DFT results

* LiBiTe2 in R-3m, temperature: 300, doping: 19: r2SCAN meta-GGA transport effective mass at an electron density of 10¹⁹ cm⁻³ and 300 K 0.27 mₑ, Fermi surface complexity factor at an electron concentration of 10¹⁹ cm⁻³ and 300 K 9.7, peak thermoelectric power factor (PF) for electrons along the most favorable axis at 300 K with a constant relaxation time of 10 fs 39.0 μW/(cm K²), m*_cond (10¹⁹ holes/cm³, 300 K) 0.67 mₑ, Fermi surface complexity factor at a hole concentration of 10¹⁹ cm⁻³ and 300 K 5.6, maximum p-type power factor along the best axis at 300 K (τ = 10 fs) 45.3 μW/(cm K²)
* orthorhombic SbSeBr in Pnma: HSE06+D3 atomic volume 27.1 Å³ per atom
* hexagonal SrBe3O4 in P-62c: r2SCAN meta-GGA ε∞ (r2SCAN) 2.98
* tetragonal Na2ZnSiSe4 in I-42m: r2SCAN+rVV10 incompressibility 34 GPa, shear modulus 17 GPa, Young's modulus 44 GPa